First-principles data

DFT-PBEsol gives ClHNa₂ (R3̄m) a lowest zone-center optical phonon frequency (negative if imaginary) of 127.6 cm^-1 and an average high-frequency dielectric constant of 2.859. PBE+D3(BJ) gives MoS₂Se₂W (P6̄m2) (uniaxial strain ∥ [11̄00]: +2%) (remark: without LO-TO splitting) a highest-frequency Γ mode without LO–TO splitting of 420 cm^-1. HSE06@PBE predicts that silicon dioxide (Fddd) (uniaxial strain ∥ [001]: +1.2%) has a calculated E_gap of 7.51 eV. Measurements on unstrained SiO2 (phase not stated) find a band gap of 9.0 eV (indirect). MACE-MPA-0 (machine-learned potential) predicts that NiCo2Ge (Fm-3m) has an average volume per atom of 11.3 Å³ per atom.